Computed values

a free film of body-centred tetragonal (P42/mnm) ZnO (bare, from bulk and surface energies alone) was studied in LDA on r2SCAN+rVV10 geometries (remark: the same calculation in r2SCAN+rVV10 missed its lab check; rough under about 2 nm), where its thickness below which it is more stable than the wurtzite (P63mc) phase (at that phase's density) equals 1.4 nm.